Computed values

Formula  Symmetry  experiment  Functional  Result
CaO₄W  I4₁/amd  CaO4W (tetragonal, I41/a): bulk modulus 77.28 GPa (295 K, adiabatic, Hill average of single-crystal elastic constants)  PET-MAD-S 1.6 (machine-learned potential)  bulk modulus 80 GPa
L10 FeNi  P4/mmm  Fe0.5Ni0.5 (alloy, Fm-3m): saturation moment per atom 1.56 μB (single crystal, 300 K, disordered, volume magnetization)  DFT (LDA)  net magnetic moment 1.54 μB per atom